1. AgCuIn2Se4 in I-4: GGA-PBEsol heat of formation -0.39 eV atom⁻¹
2. YTiNi4Ga2 in P-6m2: SOGGA heat of formation -0.54 eV atom⁻¹
3. BaLuPd2P2 in P-3m1: PET-OMat-S (machine-learned potential) heat of formation -1.10 eV atom⁻¹
4. Mo7Rh in P4/mmm: LAK (remark: doubtful: it includes the strain energy of another functional's geometry) heat of formation 0.11 eV atom⁻¹
5. Cs2Ag2TiS4 in C222: rVV10 heat of formation -1.13 eV atom⁻¹
6. Cs2NaInBr3Cl3 in Fmm2: r²SCAN heat of formation -1.86 eV atom⁻¹
7. VSi2C3 in P3m1: MS1 heat of formation 0.00 eV atom⁻¹
8. SrCuBi in P-6m2: RPA@r²SCAN heat of formation -0.63 eV atom⁻¹
9. LuTiGa in P4/nmm: MACE-MPA-0 (machine-learned potential) (remark: doubtful: it relaxed to a cell whose proportions differ from the given one's by over 8%) heat of formation -0.43 eV atom⁻¹
10. NdOs2Al2B in P4/mmm: PET-OMat-S (machine-learned potential) heat of formation -0.53 eV atom⁻¹
11. Ba4RhAsBr2 in P2/m: r²SCAN heat of formation -1.56 eV atom⁻¹
12. MgSi in Pnma: BLYP (remark: doubtful: it includes the strain energy of another functional's geometry) heat of formation 0.00 eV atom⁻¹